DFT results

Q: What does r2SCAN give for AlB<sub>2</sub>O<sub>6</sub>Sc in R-3?
A: The computed band gap is 5.0 eV.

Q: What does HSE06 give for LuNaO<sub>6</sub>Ti<sub>2</sub> in Pmn2<sub>1</sub>?
A: The computed band gap is 4.1 eV.